GaTeSe2 (P1) was studied in r²SCAN+rVV10, where its bandgap pressure coefficient αP equals -76.8 meV/GPa, its calculated volumetric deformation potential of the energy gap equals 1.56 eV, its calculated volume deformation potential of the minimum direct band gap equals 1.48 eV and its hydrostatic bulk modulus equals 20.3 GPa.
NaVO₂ (C2/m) was studied in r²SCAN+U, where its bulk modulus K equals 127 GPa.